Calculated properties

Within PBEsol, Co2Pt2NiAl (C2/m, No. 12) (parallel spin configuration) is found to have a total magnetic moment per atom of 0.62 μ_B/atom.

Fe4Pt5Ni (P4/mmm) (at 1.5 GPa) was studied in BEEF-vdW, where its total magnetic moment per atom equals 1.42 μ_B/atom.

Within r2SCAN, Ta3Nb4Fe (P4/mmm, No. 123) (opposite spins on successive (100) layers) is found to have a total magnetic moment per atom of 0.00 μ_B/atom.

Within HSE06, Na2HgMnCl6 (R3, No. 146) (opposite spins on successive (10-10) layers) is found to have a total magnetic moment per atom of 0.00 μ_B/atom.